DFT results

monoclinic HfO2 (P21/c), Sn on Hf's site next to interstitial H, net spin 1 μB at charge 0 and 0 μB at charge -1, in a metastable form at charge 0 / DD-r²SCAN (remark: one charge is never the lowest (negative U); it has rearranged away from the named sites) / offset ΔQ of the potential energy curve minima for charge states 0 and -1: 3.62 amu^½ Å / largest atomic displacement between the 0 and -1 charge states: 0.62 Å
alpha-Al2O3 (R-3c), As on O's site, net spin 0 μB at charge +3 and 1 μB at charge +2, in a metastable form at charge +3 / DFT-HSE06 (remark: it has rearranged away from the named sites; one charge is never the lowest (negative U)) / offset ΔQ of the potential energy curve minima for charge states +3 and +2: 3.65 amu^½ Å / largest atomic displacement between the +3 and +2 charge states: 0.34 Å
zinc-blende SiC, N_i center, total magnetic moment 0 μB for q = +1 and 1 μB for q = 0 / DD-r²SCAN (remark: the spin is unsure; a lower electronic state was found) / offset ΔQ of the potential energy curve minima for charge states +1 and 0: 0.72 amu^½ Å / largest atomic displacement between the +1 and 0 charge states: 0.07 Å